According to HSE06-D3(BJ)//r2SCAN+rVV10, the reaction O-H* + MoO2Cl2 → O-MoO2Cl* + HCl at a full inhibitor layer of acetic acid (bound by AcOH + OH* → C2H3O2* + H2O; 3.9 per nm²), less one molecule per cell, on a-Ta₂O₅ with a surface OH coverage of 4.7 per nm² (1.27 nm² cell) (remark: not checked against measurements; from a constrained structure, not a true saddle; one patch of a glass that a learned potential made; the slab has a lower form) has an apparent barrier (transition state vs. separated reactants) of -0.46 eV, an E_a from the adsorbed state of 1.45 eV and a shift of the transition-state energy by the inhibitor, inhibited less uninhibited surface, each at its best site of 0.92 eV.
At the HSE06 on r2SCAN geometries level, an H atom (of a hydroxyl; nearest O at 0.973 and 2.29 Å; its O has In at 2.22 Å (which has 5 O), In at 2.28 Å (6 O), In at 2.42 Å (5 O)) at interstitial H (charge +1; as a hydroxyl; nearest metals In at 2.6 Å, In at 2.8 Å, In at 2.9 Å, In at 3.0 Å and Ga at 3.1 Å) in amorphous phase of In-Ga-Zn-O with 2:2:1 cation stoichiometry (remark: such values missed their lab check, which had only other elements; a learned potential made the glass) shows a ²H quadrupole coupling constant C_Q of 0.277 MHz and an EFG asymmetry parameter η of 0.03.
At the scalar-relativistic r2SCAN level, a neutral Co atom interacting with a neutral Pt atom in vacuum (lowest electronic state found, head-on collision, by centre-of-mass energy) (remark: not checked against measurements; r2SCAN's free Co atom has a configuration that isn't the lowest in CCSD(T); lacks spin-orbit coupling, which matters here) shows an internuclear separation at closest approach for E = 1 eV of 1.709 Å, an internuclear separation at closest approach for E = 3 eV of 1.644 Å, an internuclear separation at closest approach for E = 10 eV of 1.501 Å, an internuclear separation at closest approach for E = 30 eV of 1.314 Å and an internuclear separation at closest approach for E = 100 eV of 1.077 Å.
At the r2SCAN+rVV10 level, the etch step (*O)3Si(CH3) + HF(g) + H2O(g) → (*O)2SiF(CH3) + *OH + H2O(g) (HF breaking the Si-O back bond, with H2O as the proton's relay) on a-SiO₂ with a surface Si-CH₃ concentration of 4.1 × 10¹⁴ cm⁻² (at the Si that starts bonded to O at 1.62, O at 1.64, O at 1.67 and C at 1.85 Å, whose 1.62 Å bond breaks, 1.45 nm² cell) (remark: this method missed its lab check on barriers; a better way to the gas may need less; may include the release of crowding strain; one patch of a glass that a learned potential made; one site of one small amorphous model) shows an overall activation energy (maximum energy rise from any state to any later state, desorption included) of 0.88 eV.
At the LDA level, Pca2₁ Hf₀.₅Zr₀.₅O₂ with Y on 6.25% and Ta on 6.25% of the cation sites ((001) film at -2% biaxial strain, one quasi-random Hf14Zr14Y2Ta2O64 cell) (remark: not checked against measurements) shows a mean static dielectric constant at fixed strain of 21.9, a through-thickness static dielectric constant at fixed strain of 22.9, a mean optical dielectric constant of 5.35, an ε_11^S (static, a = long axis) of 19.2, an ε_22^S (static) of 23.5 and a low-frequency dielectric constant along [001], the polar axis, at constant strain of 22.9.
According to HSE06, silicon dangling bond with two Si neighbors and one O neighbor, near the interface of a HfO₂/SiO₂ bilayer on Si(001) (0.6 Å into the Si from interface 1, the upper (001) face of Si against SiO2, total charge 0, reaction: Si-H → bare Si + H in a nearby bond) (remark: one path at one site in one model; the products have a lower arrangement; this method missed its lab check) has a reverse barrier of 0.68 eV and a reaction energy, ΔE of 2.41 eV.
According to r2SCAN+rVV10//rev-vdW-DF2, the reaction RuSi(s) + SiH2Cl2(g) → 1/2 Ru2Si3(s) + 1/2 SiCl4(g) + H2(g) (remark: not checked against measurements) has a ΔE_rxn (electronic) of -0.33 eV, a Δ_rG at 200 °C, p_i = 1 bar for every gas of -0.50 eV, a Δ_rG at 300 °C, p_i = 1 bar for every gas of -0.53 eV and a Δ_rG at 400 °C, p_i = 1 bar for every gas of -0.56 eV.
At the HSE06//r2SCAN+rVV10 level, the reaction HCl(g) → HCl(surface, split or whole) on restructured amorphous InGaZnO₄ surface bearing OH groups following uptake of 5.2 HCl per nm² (1.16 nm² cell) (remark: not checked against measurements; a rebuilt layer, which a real surface needn't reach; one patch of a glass that a learned potential made) shows a coverage-averaged reaction energy, 0 → this coverage of -1.24 eV and a mean ΔE_rxn from 3.4 nm⁻² up to this coverage of -0.98 eV.
According to ωB97M-V//ωB97X-D3(BJ), the ScCl₃⁻ + PH₃ channel of dissociative attachment to ScCl₃(PH₃) in the gas phase (remark: not checked against measurements) has a minimum energy thermochemically required for the reaction at 0 K of -1.06 eV.
According to r2SCAN+rVV10, monoclinic (P21/c) ZrO2 with In on 3.12% of the cation sites and Nb on 3.12% of the cation sites (stress-free, one quasi-random Zr30InNbO64 cell) has an effective coordination of O atoms of 3.4 and a mean bond distance of O to its bonded neighbours of 2.140 Å.
According to DD-r2SCAN, Hᵢ–C_O in o-HfO₂ (space group Pca2₁, orthorhombic) (in its lowest form at each charge) (remark: not checked against measurements) has a (-1/-3) level relative to the valence band maximum of 5.40 eV, a pressure coefficient of the energy separation from the VBM up to the (-1/-3) level of 15 meV/GPa and a pressure coefficient of the energy separation from the (-1/-3) level up to the CBM of -4 meV/GPa.
At the DD-r2SCAN level, Ptᵢ in 4H-SiC (space group P6₃mc, hexagonal) (net spin 1 μB at charge -1 and 0 μB at charge -2) shows a (-1/-2) level relative to the valence band maximum of 3.19 eV and a (-1/-2) level's depth below the conduction band minimum of 0.31 eV.